CsCm2Br6 [P-31m] | r2SCAN+rVV10 | magnitude of the Cm spin magnetic moment with spin-orbit coupling 6.14 μ_B